Simulation summary

[GGA-PBEsol] Ta (No. 229), H interstitial migration, path: the lowest for long-range travel: migration energy ΔEm = 0.18 eV
[r²SCAN] Al2Cu (No. 140), Hf diffusing by the vacancy mechanism, substitutional on the Al site, paired with V_Al (remark: not checked against measurements; activation energies built on it missed their lab check): migration barrier within the (110) plane = 1.83 eV, upper bound on the 3D migration barrier = 3.05 eV, highest transition-state energy among the impurity hops, referenced to the ground-state impurity–vacancy complex = 1.83 eV
[optB86b-vdW on r2SCAN geometries] NiSi (No. 62), Ag diffusing by the vacancy mechanism, Si-site species + V_Si pair, cell setting with b < a < c (remark: not checked against measurements; an upper bound; activation energies built on it missed their lab check): migration energy along [010] = 1.35 eV, upper bound on the 3D migration barrier = 1.61 eV, highest transition-state energy among the impurity hops, referenced to the ground-state impurity–vacancy complex = 0.41 eV
[GGA-PBEsol] Si monovacancy on the mixed Nb–Si termination of C40-phase NbSi2(11-20), ideal bulk truncation, energetically most favorable termination (remark: the same calculation in r2SCAN missed its lab check on pure metals' adatoms; its lowest form is Si vacancy plus Si on Nb's site plus Nb on Si's site; a lower path may exist; this ideal face wouldn't be stable in equilibrium): activation energy for migration across [001] = 1.38 eV, diffusion activation energy Q = E_f + Em across [001], stoichiometric crystal at 300 °C = 2.77 eV, saddle-point energy for migration across [001] relative to the path's lowest metastable state = 1.24 eV